Calculated properties

| Formula | Space group | Case | Theory | Minimum Cl-Cu distance [Å] | Cl off-site displacement [Å] |
|---|---|---|---|---|---|
| Cu | Fm-3m | Ag-Cl pair (Ag on Cu's site and Cl on Cu's site), 108-site supercell, 3.50 Å apart, on lattice sites 3.57 Å apart, sharing 4 host neighbours | r²SCAN | 2.58 | 0.08 |